Task: estimate the r2SCAN+U result for the calcium copper magnesium fluoride CaCuMgF6 (space group C2/c).
Answer: mean Bader basin volume (Ca) 12.0 Å³, mean Bader basin volume (Cu) 8.7 Å³, mean Bader basin volume (Mg) 4.4 Å³ and mean Bader basin volume (F) 14.8 Å³

Task: estimate the r2SCAN+rVV10 result for the sodium scandium protactinium selenide Na3Sc3PaSe8 (space group R-3m).
Answer: nearest neighbours (Sc–Se) 2.72 Å, nearest neighbours (Pa–Se) 2.84 Å and nearest neighbours (Na–Se) 2.98 Å

Task: estimate the r2SCAN result for YTaRu2 intermetallic (space group P4/mmm).
Answer: unscreened plasma energy of free electrons 3.53 eV, least unscreened plasma energy over polarisations 3.43 eV, lowest plasmon 12.40 eV, sunlight absorbed by an opaque piece 45 %, daylight through a 10 nm film 18 % and width of hyperbolic range 0.00 eV

Task: estimate the HSE06 result for Ba4UN4 (space group C2/m).
Answer: calculated band gap 0.00 eV